DFT results

| Crystal | Symmetry | System | Functional | Remark | Result |
|---|---|---|---|---|---|
| Mg$_{2}$CdZnS$_{4}$ | No. 121 | - | r2SCAN | - | wavenumber of the most intense Raman band 90 cm^-1; percent area of the most intense Raman band 43; scattering efficiency of the most intense Raman band 87 ×10⁻⁹ per cm per sr; Raman efficiency (total) 210 ×10⁻⁹ per cm per sr; average electronic dielectric constant 4.54 |
| Mg$_{2}$SnSiAs$_{4}$ | No. 82 | positive charge carriers (holes) | HSE06+SOC | - | largest ratio of power factor to scattering time at room temperature with a thermopower of at least 100 μV/K in magnitude 10 ×10¹⁰ W/(m K² s) |
| CdInSbTe | R3m | - | r2SCAN+rVV10 and r2SCAN | - | largest longitudinal piezoelectric stress constant 0.03 C/m²; maximum longitudinal piezoelectric strain constant 0.6 pC/N; max. piezo charge constant d (shear mode) 1.6 pC/N; unsigned hydrostatic piezo coefficient d$_{h}$ 0.1 pC/N; maximum longitudinal g coefficient 5.3 mV m/N; highest electromechanical coupling constant K² (thickness mode) 0.0 % |
| MgB2O4 | C2/c | holes | r2SCAN+SOC | - | Seebeck coefficient at 600 K and a carrier concentration of 1e+18 cm⁻³ 833 uV/K; Seebeck coefficient at 600 K and a carrier concentration of 1e+19 cm⁻³ 634 uV/K; Seebeck coefficient at 600 K and a carrier concentration of 1e+20 cm⁻³ 436 uV/K; Seebeck coefficient at 600 K and a carrier concentration of 1e+21 cm⁻³ 237 uV/K |
| Lu3CuO6 | P-1 | - | r2SCAN | - | maximum phonon frequency 674 cm^-1; frequency of the uppermost LO branch as q → 0 663 cm^-1; average phonon frequency 330 cm^-1; T$_{D}$ derived from the average phonon frequency 633 K; maximum phonon gap 0 cm^-1; zero-point energy 61.3 meV per atom |
| NiB$_{2}$S$_{4}$O$_{16}$ | No. 15 | - | r2SCAN+U | - | vibrational Helmholtz energy A$_{vib}$ at 50 K 109 meV per atom; vibrational Helmholtz energy A$_{vib}$ at 100 K 107 meV per atom; vibrational Helmholtz energy A$_{vib}$ at 200 K 101 meV per atom; vibrational Helmholtz energy A$_{vib}$ at 298 K 89 meV per atom; vibrational Helmholtz energy A$_{vib}$ at 600 K 23 meV per atom; vibrational Helmholtz energy A$_{vib}$ at 1000 K -111 meV per atom |
| ScIn$_{3}$S$_{6}$ | No. 146 | at 600 K | r2SCAN | - | frequency at 50% cumulative lattice thermal conductivity for 100 nm grains 47 cm^-1; frequency at 90% cumulative lattice thermal conductivity for 100 nm grains 121 cm^-1 |
| Ti$_{5}$Ge$_{3}$ | No. 193 | Ti 2p core electrons, reference: titanium, in space group 194 | r2SCAN | - | E$_{B}$ referred to the Fermi level 453.82 eV; XPS chemical shift 0.02 eV; initial-state contribution to the binding energy shift 0.04 eV; final-state screening contribution to the chemical shift -0.02 eV |
| CaCuScSe3 | P21/m | electrons | HSE06+SOC | - | maximum S²σ/τ at room temperature 6.7 ×10¹⁰ W/(m K² s); maximum S²σ/τ at 600 K 13 ×10¹⁰ W/(m K² s); maximum S²σ/τ at 900 K 19 ×10¹⁰ W/(m K² s) |
| Fe7Pt | Im-3m | - | r2SCAN | - | 1D u$_{rms}$(Fe) at 298 K 0.066 Å; 1D u$_{rms}$(Pt) at 298 K 0.056 Å |
| ZnBeSe$_{2}$ | No. 8 | - | r2SCAN | - | elastic stiffness constant C$_{46}$ 9.8 GPa |
| RhAs | No. 62 | - | r2SCAN | - | mean Rh on-site force constant 134 N/m; mean As on-site force constant 161 N/m |
| KCd(NO$_{2}$)$_{3}$ | No. 146 | CB electrons | HSE06+SOC | The electrons are so heavy that they may hop rather than move in bands, which the calculation assumes | Seebeck coefficient at 600 K and a carrier concentration of 1e+18 cm⁻³ -854 uV/K; Seebeck coefficient at 600 K and a carrier concentration of 1e+19 cm⁻³ -655 uV/K; Seebeck coefficient at 600 K and a carrier concentration of 1e+20 cm⁻³ -456 uV/K; Seebeck coefficient at 600 K and a carrier concentration of 1e+21 cm⁻³ -256 uV/K |
| CsSmO2 | P63/mmc | holes | HSE06 | - | Seebeck coefficient at room temperature and a carrier concentration of 1e+18 cm⁻³ 621 uV/K; Seebeck coefficient at room temperature and a carrier concentration of 1e+19 cm⁻³ 425 uV/K; Seebeck coefficient at room temperature and a carrier concentration of 1e+20 cm⁻³ 248 uV/K; Seebeck coefficient at room temperature and a carrier concentration of 1e+21 cm⁻³ 145 uV/K |
| Na2Te2O7 | Imma | - | r2SCAN | - | static ε$_{r}$ 11.8 |
| y-Y$_{2}$Si$_{2}$O$_{7}$ | - | CB electrons | r2SCAN+SOC | - | Seebeck coefficient at 600 K and a carrier concentration of 1e+18 cm⁻³ -534 uV/K; Seebeck coefficient at 600 K and a carrier concentration of 1e+19 cm⁻³ -338 uV/K; Seebeck coefficient at 600 K and a carrier concentration of 1e+20 cm⁻³ -157 uV/K; Seebeck coefficient at 600 K and a carrier concentration of 1e+21 cm⁻³ -54 uV/K |